Formula  Case  Method  Remark  A(¹¹B) principal value (smallest in magnitude) [MHz]  ¹¹B principal hyperfine component A2 (intermediate in magnitude) [MHz]  Principal ¹¹B hyperfine coupling constant with the largest absolute value [MHz]  Core-polarization contribution to the ¹¹B isotropic hyperfine coupling constant [MHz]
hexagonal boron nitride  Be–vacancy complex (Be_B–V_N), at the measured lattice, charge -1, spin 1/2, about C2v symmetry, nucleus: B with 3 N at 1.40 to 1.46 Å, 2.59 Å from the atom with the most spin, mean of 2 alike  HSE06  in a test radical the isotropic part was over 25% off the all-electron value  -0.16  1.07  4.32  -2.32